Calculated properties

Within hybrid DFT (HSE06), vanadium on the hafnium site in zircon-type hafnium silicate (total spin moment of 2 μB in the -1 charge state and 3 μB in the -2 charge state) (remark: such barriers missed their lab check, and real ones can be far lower) is found to have a Marcus barrier for electron capture in charge state -1 of 0.14 eV.
Within hybrid DFT (HSE06), B on Si's site with added H near the interface of Si4O5N2 on Si(001) (7.7 Å into the Si from interface 1) (remark: one site in one model; this method missed its lab check) is found to have an isotropic 29Si hyperfine parameter at the most spin-polarized atom in charge state -1 of -169.3 MHz.
Within HSE06 (relaxed in HSE06), interstitial F in amorphous In-Zn oxide (In:Zn = 5:1) (remark: a learned potential made the glass; not checked against measurements; a lower hop is often missed; one hop doesn't show how mobile it is) is found to have a σ over sites of the minimum single-hop migration barrier, F at q = -1 of 0.47 eV.
Ru substituting for W at the coincidence interface of tetragonal WSi2(110) with Si-terminated 3C-SiC(111) (one solute atom per 0.71 nm², matched at 4:9 surface cells, rotated by 0.2°, SiC strained by -1.7% and -2.5%) was studied in DFT-PBEsol (remark: the same calculation in r2SCAN missed its lab check; an idealized interface, with no sites tried inside the SiC; includes a transfer of charge that parted faces wouldn't have), where its Rice-Wang ΔW_sep per solute, solute retained on the cleaved SiC surface (< 0 embrittling) equals 2.92 eV.
the aqueous cleavage of the Si-N bond of Si(OH)3-NHSi(NH2)3 (a cluster model of silicon nitride) by F⁻ (3 further explicit waters, etchant at 1 mol/L, associative path) was studied in ωB97M-V/SMD//B3LYP-D4 (remark: this method missed its lab check), where its ΔE_elec of the reactant complex vs. separated reactants equals -60.6 kJ mol⁻¹, its Eel(TS1, Si-F formation) − Eel(separated reactants) equals -44.0 kJ mol⁻¹, its Eel(INT1, adduct) − Eel(separated reactants) equals -54.3 kJ mol⁻¹, its electronic energy of the transition state involving 2 hydrogen transfers (TS2) referenced to the infinitely separated reactants equals 8.1 kJ mol⁻¹, its ΔEel(separated reactants → adduct IM2) equals -29.0 kJ mol⁻¹ and its electronic energy of TS3 (Si-N bond cleavage) relative to the separated reactants equals -27.7 kJ mol⁻¹.
Ir substituting for Ti at the I2 intrinsic stacking fault on (0001) in titanium [#194] was studied in PBEsol on r2SCAN geometries (remark: not checked against measurements), where its segregation energy at the site closest to the fault plane (negative = bound) equals -0.119 eV and its segregation energy at the lowest-energy site near the fault (negative = bound) equals -0.221 eV.
Co(EtCp)2 adsorbed on Si-terminated CoSi2(111) precovered with 2.7 N(CH3)2 per nm² (periodic surface cell of 1.49 square nanometres) was studied in rev-vdW-DF2, where its length of the longest C-C bond within the adsorbed species equals 1.53 angstrom and its d_max(Co-C) within the adsorbate equals 2.08 angstrom.
an isolated neutral Lu–Re atom pair (lowest state found, E(AB) − E(A) − E(B)) was studied in scalar-relativistic MP2 (remark: not checked against measurements; lacks spin-orbit coupling, which matters here; far from CCSD(T), as second order isn't enough), where its interatomic potential at 1.5 Å equals 17.21 eV, its interatomic potential at 1.6 Å equals 8.948 eV and its interatomic potential at 1.8 Å equals 1.908 eV.
Interstitial potassium in α-quartz germanium dioxide (most stable configuration on the diffusion path) was studied in DFT (r2SCAN) (remark: not checked against measurements), where its relaxation volume (charge state +1, electron reservoir at the VBM) equals 32.4 Å³ and its defect relaxation volume in charge state +1 at EF = E_CBM equals 39.1 Å³.
GaN(0001) with 75% of the surface Ga atoms terminated by OH and 25% by H2O, after adsorption of 1.9 HF/nm² (in-plane supercell area: 1.05 nm2) was studied in r2SCAN+rVV10 (remark: a rebuilt layer, which a real surface needn't reach; the polar slab has an unscreened field; the starting surface has a lower form), where its shift of the vacuum level from the unmodified surface, relative to the potential deep in the slab equals 0.18 eV.
The recoil ejection of Br from the surface of initially bare amorphous InGaZnO4, then modified (added HBr: 0.9 per nm²) (kick along the outward normal to the Br atom, which has 2 Br-Zn bonds to the surface and is outermost, 1.16 nm² cell at 0 K) was studied in r2SCAN molecular dynamics (remark: not checked against measurements; the fragment may still share charge with the slab where its flight was stopped; not converged with the k-mesh; a learned potential made the glass; from the kinematics of one elastic head-on hit from behind, so not a sputtering threshold), where its minimum He ion energy needed to transfer the threshold recoil energy equals 23.8 eV, its minimum Ne ion energy needed to transfer the threshold recoil energy equals 6.73 eV, its minimum Ar ion energy needed to transfer the threshold recoil energy equals 4.87 eV, its minimum Kr ion energy needed to transfer the threshold recoil energy equals 4.33 eV, its minimum Xe ion energy needed to transfer the threshold recoil energy equals 4.61 eV and its knock-on threshold (incident electron energy) equals 139 keV.
amorphous 2:3:1 indium-gallium-zinc oxide (without defects) was studied in DFT (r2SCAN) (remark: such values missed their lab check; a learned potential made the glass), where its highest average absolute ⁶⁷Zn quadrupole coupling constant C_Q of 8 quenched models equals 23.3 MHz, its 1σ variation of the mean ⁶⁷Zn C_Q magnitude across 8 quenched samples equals 1.2 MHz, its mean size of the quadrupole coupling C_Q of ⁷¹Ga, mean over 8 quenched samples equals 15.9 MHz, its gallium-71 mean absolute C_Q (min of 8 quenched samples) equals 13.6 MHz, its gallium-71 mean absolute C_Q (max of 8 quenched samples) equals 17.7 MHz and its 1σ inter-sample scatter of the mean ⁷¹Ga NQCC magnitude, C_Q, over 8 quenched models equals 1.4 MHz.
Within harmonic transition-state theory on rev-vdW-DF2, the reaction SiH3N(CH3)2* → N(CH3)2* + SiH3* on Ni-terminated δ-Ni2Si(100) (axes b < a < c) precovered with 22.9 Ni per nm² (periodic surface cell of 1.05 square nanometres) (remark: this method missed its lab check on clean surfaces' barriers; may be too fast, as any rise to the separated fragments isn't counted) is found to have a log10 of the reaction probability per incident gas molecule at 300 °C of 0.0.
a V_Si defect in the near-interface region of SiO2-on-Si0.75Ge0.25(110) with Si0.75Ge0.25 pseudomorphically strained to Si (8.7 angstroms inside the Si0.75Ge0.25 from interface 1, at a site with 3 Ge and 1 Si bonds) was studied in hybrid DFT (HSE06) (remark: one site in one model; one charge is only metastable; this method missed its lab check), where its E(-2/-3) − EV, with EV of Si0.75Ge0.25 equals 1.20 eV, its EC − Et (-2/-3, Si0.75Ge0.25) equals -0.31 eV, its ε(-2/-3) − E_VBM, a-SiO2 equals 5.03 eV and its depth of the (-2/-3) defect level below the conduction band edge of amorphous SiO2 equals 2.44 eV.
The reaction S-S + HBr → S-Br + H-S of one molecule with one S-S bond in a-GeS2 (at one 2.05 Å bond picked for a low transition state, with the attacked S bonded to 1 S and 1 Ge, and the leaving S to 1 S and 1 Ge at an angle of 101° to the bond, in the product) was studied in r2SCAN+rVV10 (remark: a learned potential made the glass), where its S···S separation between the attacked centre and the departing atom equals 3.05 angstrom, its distance between the attacked S and the Br of the molecule equals 2.23 angstrom, its distance of the transferred hydrogen atom from the molecule's bromine atom equals 5.06 angstrom and its distance between the leaving-group sulfur and the transferring hydrogen equals 1.35 angstrom.
Within r2SCAN+rVV10//rev-vdW-DF2, the reaction Al(iPr-amd)Cl2* → Al(iPr-amd)Cl* + Cl* on Al-terminated NiAl(100) (iPr-amd: N,N'-diisopropylacetamidinate) (remark: this method puts whole depositions too far uphill) is found to have an energy of reaction with all species adsorbed separately of -0.43 eV.
the SiF3CH3 adsorbate on the Si/Ti-terminated Ti5Si3(0001) facet was studied in rev-vdW-DF2 (remark: the program warned about an electronic state), where its adsorption-induced change in zero-point energy equals -0.02 eV, its total net Bader charge summed over the adsorbate atoms equals -1.18 e, its adsorption-induced work function shift Δφ for a surface area of 1.44 nm² per adsorbate equals 0.01 eV and its highest-frequency harmonic mode of the adsorbate equals 3056 cm^-1.
Within DFT (r2SCAN), InAs [F-43m] (in shear on (001) along [100], other stresses relaxed) is found to have a shear force per unit deformed area at 1.4% shear strain of 0.53 GPa, a shear force per unit deformed area at 3.5% shear strain of 1.35 GPa, a shear force per unit deformed area at 7% shear strain of 2.68 GPa, a shear force per unit deformed area at 10.5% shear strain of 3.99 GPa, a shear force per unit deformed area at 14% shear strain of 5.24 GPa and a shear force per unit deformed area at 17.5% shear strain of 6.40 GPa.
Within DFT (r2SCAN), a pair made of boron on the magnesium site and an oxygen vacancy defect in rock-salt magnesium oxide (charge +3, atom: O with 1 B at 1.41 Å and 4 Mg at 2.18 to 2.26 Å, 1.4 Å from the defect) is found to have a net Bader charge on O in the ground state of -1.67 e and an O Bader charge variation ΔQ with respect to the perfect lattice of 0.00 e.
The reaction Zn* + 2 Cl* + 2 H2O(g) → Zn vacancy + Zn(OH)2(g) + 2 HCl(g) at a top Zn atom (originally bonded to 4 Cl) on (100) crystal face of the δ form of ZnCl2 (in-plane supercell area: 1.82 nm2) was studied in rev-vdW-DF2//r2SCAN+rVV10 (remark: r2SCAN+rVV10 missed its lab check on which materials etch), where its energy change of the overall reaction per etched atom equals 4.00 eV.
Within r2SCAN with semicore states, an O atom (bonded to 3 Ga at 1.81 to 1.95 Å) in amorphous 1:4:1 indium-gallium-zinc oxide (non-defective cell, melt-quench realization 8) (remark: such values missed their lab check; a learned potential made the glass) is found to have an oxygen-17 quadrupolar coupling C_Q of 4.91 MHz.
The ligand transfer F* + AlCl(CH3)2 → CH3* + AlFCl(CH3), which hands CH3 to the added Zr atom (originally bonded to 6 F) on β-ZrF4(100) with one added ZrF4 unit (in-plane supercell area: 1.54 nm2) was studied in ωB97M-V//r2SCAN+rVV10 (remark: not checked against measurements; a surface atom is also pulled from its site), where its reaction energy with products still adsorbed, relative to the separated reactants equals -1.40 eV.
Mo at the coincidence boundary between Ru (0001) and hexagonal wurtzite AlN (000-1) terminated by N (area per solute 0.76 nm², supercell with 4:3 surface cells, rotation angle 30°, in-plane strains in AlN of 0.5% and 0.5%) was studied in DFT (r2SCAN) (remark: not checked against measurements; an idealized interface, with no sites tried inside the AlN), where its segregation energy at the most stable site, relative to a substitutional site in bulk Ru (negative = favorable segregation) equals -0.68 eV.
Within ωB97X-D3(BJ), the protolysis reaction NbBr5(g) + CH3CH(CH3)OH(g) → Nb(CH3CH(CH3)O)Br4(g) + HBr(g) is found to have an entropy of reaction at 298 K and 1 bar of -20.1 J/(mol K) and a ZPE contribution to the enthalpy of reaction of -10.7 kJ mol⁻¹.
Within hybrid DFT (HSE06), a pair made of aluminum on the hafnium site and interstitial copper in monoclinic hafnium oxide (charge +3, spin 1/2, about C1 symmetry, nucleus: O with 1 Al at 2.03 Å, 3 Hf at 2.22 to 2.70 Å and 1 Cu at 2.36 Å, 2.47 Å from the atom with the most spin) is found to have a ¹⁷O HFC principal value Aii (lowest in magnitude) of -2.04 MHz, a ¹⁷O A-tensor eigenvalue of intermediate magnitude of -2.15 MHz, an oxygen-17 hyperfine interaction tensor eigenvalue farthest from zero of -52.4 MHz and a core contribution to the ¹⁷O Fermi contact term of 14.2 MHz.
A C atom (in a molecule with no bond to the surface; bonded to 3 C and Ru; one of 3 alike) of intact adsorbed (2,4-dimethylpentadienyl)(ethylcyclopentadienyl)ruthenium on SiO2(101) (α-cristobalite, single SiOH: 4.9 nm⁻²) (adsorption density 0.61 nm⁻²) was studied in r2SCAN ΔSCF on r2SCAN+rVV10 geometries (remark: not checked against measurements), where its core-level C 1s binding-energy shift (relative to C bonded to 3 C and Ru in gaseous Ru(EtCp)(dmpd), a mean over 3 such atoms) equals 0.24 eV, its initial-state part of the C 1s shift (relative to C bonded to 3 C and Ru in gaseous Ru(EtCp)(dmpd), a mean over 3 such atoms) equals 0.81 eV and its final-state (screening) part of the C 1s shift (relative to C bonded to 3 C and Ru in gaseous Ru(EtCp)(dmpd), a mean over 3 such atoms) equals -0.57 eV.
polar orthorhombic Hf0.5Zr0.5O2 (space group 29) with cation-site Lu at 6.25% and compensating O vacancies on 1.56% of the O sublattice ((111) epitaxial film, biaxial strain of +2%, alloy modelled by one Hf15Zr15Lu2O63 SQS, spatially uniform switching via a tetragonal structure) was studied in HSE06 on r2SCAN+rVV10 geometries (remark: not checked against measurements), where its polarization switching barrier equals 33.4 meV per formula unit.
Within hybrid DFT (HSE06), Sn on Y's site in cubic Y2O3 [Ia-3] (on the Y site with 6 O neighbours at a mean 2.28 Å, net spin 0 μB at charge -1 and 1 μB at charge -2) (remark: one charge is never the lowest (negative U); such values missed their lab check) is found to have an E_rel (q = -1, from the q = -2 geometry) of 1.42 eV, a dimensionless Huang–Rhys coupling constant S for the defect relaxing in charge state -1 from its charge -2 geometry of 56, an energy of the effective phonon mode at charge -1, 1D configuration coordinate for the -1/-2 transition of 22 meV and an energy of the effective phonon mode at charge -2, 1D configuration coordinate for the -1/-2 transition of 17 meV.
Within DFT (r2SCAN), a pair made of nitrogen on the oxygen site and scandium on the hafnium site in HZO [#7] (polar orthorhombic phase, Hf and Zr in alternate (001) planes, charge 0, on the O site with 2 Hf at 2.04 to 2.13 Å and 1 Zr at 2.17 Å, atom: N with 1 O at 1.52 Å, 1 Hf at 2.13 Å, 1 Sc at 2.21 Å and 2 Zr at 2.25 to 2.84 Å, part of the defect) is found to have a net Bader charge on N in the ground state of -0.98 e.
An O atom (bonded to 2 In and 2 Zn; 3.22 Å from the defect) (the lower in coupling of 2 such) at an O vacancy holding two H (charge 0; as two H on metals; the missing O was bonded to 2 In and 1 Zn; nearest metals Zn at 2.0 Å, In at 2.1 Å, Zn at 2.9 Å, In at 3.1 Å and Zn at 3.4 Å) in amorphous In-Ga-Zn oxide (In:Ga:Zn = 2:1:2) was studied in DFT (r2SCAN) (remark: such values missed their lab check; a learned potential made the glass; includes a lasting rearrangement of the glass), where its oxygen-17 quadrupolar coupling C_Q equals 3.20 MHz and its EFG tensor asymmetry equals 0.03.
Within PBEsol on rescaled r2SCAN geometries, the bound I–vacancy pair, with the vacancy on the Co site, in cobalt monosilicide [#198] (6 Co and 7 Si neighbouring I, after migration of one Si from its own sublattice to that of Co, energy to create the vacancy included, I supplied by HI liberating H2, Co removed to a pure Co reservoir) (remark: not checked against measurements) is found to have a solution energy without ZPE correction of 9.11 eV and an E_sol incl. r2SCAN ZPE of 9.14 eV.
Within RPBE//rev-vdW-DF2, SiH2Cl2 on Si-terminated NbSi2(10-12) with 3.9 preadsorbed N(CH3)2 per nm² (periodic surface cell of 1.53 square nanometres) (remark: the same calculation in rev-vdW-DF2 missed its lab check on clean surfaces; an adsorbed state may be short-lived; it may split as it lands; it binds differently on the clean surface) is found to have a change in adsorption energy relative to the clean surface (positive = weaker binding) of 0.24 eV.